| Formula | Symmetry | Case | Method | Lattice constant a [Å] | Lattice constant c [Å] | Density [g/cm³] | Mean distance to the nearest neighbour [Å] |
|---|---|---|---|---|---|---|---|
| Hf3SnO8 | P-4m2 | at 12 GPa | PBE | 3.538 | 10.30 | 10.07 | 2.045 |